When LiAl4O5(OH)3 [No. 8] is calculated with DFT-r2SCAN, the magnetic moment per atom is 0.00 μ_B/atom.
When Mg6Ti3C2O7 [No. 164] is calculated with DFT-r2SCAN, the magnetic moment per atom is 0.00 μ_B/atom.
We ran r2SCANh on CsLuGeO4 [No. 33] and found that its magnetic moment per atom is 0.00 μ_B/atom.
When Rb4Re2O9 [P1] is calculated with r2SCAN0, the magnetic moment per atom is 0.00 μ_B/atom.